DFT results

With LDA, we obtain for BeTiN2 (P-6m2) (remark: doubtful: the gap is so narrow that the bands may be crossed or inverted) a calculated bandgap energy of 0.03 eV. With B3LYP, we obtain for wurtzite CuI (-0.8% uniaxial strain along [0001]) a calculated bandgap energy of 2.66 eV. In the lab, unstrained CuI (sphalerite, F-43m) shows a band gap of 2.95 eV (298 K, direct). With LDA, we obtain for hexagonal Sb2Te (+1% biaxial strain in the (0001) plane) a calculated bandgap energy of 0.00 eV. Calculations on Al1 La1 O6 Pb1 Ti1 (F-43m) with LAK yield a calculated bandgap energy of 3.16 eV. Calculations on F8 Mg1 Zn3 (Immm) with HSE06@PBE yield a calculated bandgap energy of 6.63 eV. With HSE06@PBE, we obtain for Hf3ZrO8 (P-42m) (+2.4% biaxial strain in the (001) plane, other dimensions held) a calculated bandgap energy of 5.99 eV. Calculations on cubic PbTiO3 (Pm-3m) with HSEsol yield a calculated bandgap energy of 2.60 eV. Calculations on CsO (Immm) (+2% biaxial strain in the (100) plane, other dimensions held) with HSE06@PBE yield a calculated bandgap energy of 3.38 eV. Calculations on Hg1 Li1 (R-3m) with PBEsol yield a calculated bandgap energy of 0.00 eV. With PBEsol, we obtain for La4ZnAs4O (P-43m) (+3% biaxial strain in the (001) plane, other dimensions held) a calculated bandgap energy of 0.00 eV. Calculations on TiZr2O6 (Immm) (at 5 GPa) with WC yield a calculated bandgap energy of 1.89 eV. Calculations on Al1 Au1 Se2 (Pmn2_1) (-2.4% uniaxial strain along [100]) with PBE0@PBE (remark: doubtful: the step to a band edge, which was taken from another method's bands, may not hold here) yield a calculated bandgap energy of 1.50 eV.